## (dimethylamino)silane on clean Cu(110), non-dissociative adsorption, θ = 0.93 nm⁻²
r²SCAN+rVV10 results
remark: at best metastable, as a reacted form is lower in r2SCAN+rVV10
shortest Si(adsorbate)-Cu(surface) bond length: 2.41 Å
shortest N(adsorbate)-Cu(surface) bond length: 2.10 Å
shortest H(adsorbate)-Cu(surface) bond length: 1.61 Å
largest Si-H bond length change upon adsorption: 0.209 Å
largest Si-N bond length change upon adsorption: 0.120 Å
largest C-N bond length change upon adsorption: 0.023 Å